Calculated properties

compound	case	method	remark	screening component of the substrate-referenced zinc 2p3/2 binding-energy shift [eV]
(0001) face of wurtzite-structure ZnO after hydroxylation, carrying 5.6 OH bridges per nm²	surface Zn atom (bonded to 3 O, and to Cl of the adsorbate; 1.3 Å below the adsorbate-free surface's top heavy atom) beside the adsorbed product of the step O-H* + GaCl3 → O-GaCl2* + HCl, at a coverage of 0.92/nm²	r²SCAN ΔSCF on r²SCAN+rVV10 geometries	its lab check passed, but had no case like this; the slab has an unscreened polarization field; the product may have lower forms	0.07